Crystal, Symmetry, System, Theory, Result
rhombohedral HgSnF6, "R-3, No. 148", -, r2SCAN meta-GGA, shear modulus μ 11 GPa; Young modulus 27 GPa
tetragonal BiOI, P4/nmm, temperature: 300, Boltzmann equation in r²SCAN+rVV10, "Tr(κL)/3 at room temperature from DFT (r2SCAN) and the Boltzmann transport equation 2.66 W/m-K; lattice thermal conductivity along the least conductive direction at room temperature (BTE, r2SCAN) 0.57 W/m-K; lattice thermal conductivity anisotropy κ_max/κ_min at room temperature (dispersion-corrected r2SCAN) 6.5; mean phonon Γ/ω (r2SCAN+vdW, 300 K) 4.1 %; ratio of coherence conductivity κc to total lattice thermal conductivity κL at room temperature (BTE with the r2SCAN functional) 4.00 %"